First-principles data

According to Meep, on r²SCAN+U with the gap of HSE06, La3MoO7 (space group Pmn21) has a wire-grid polarizer extinction ratio at 365 nm of 0.6 dB and a WGP transmission T (λ = 365 nm) of 96 %.
At the r²SCAN+rVV10 level, B27 YCu shows a mean atomic volume of 21.2 A^3/atom.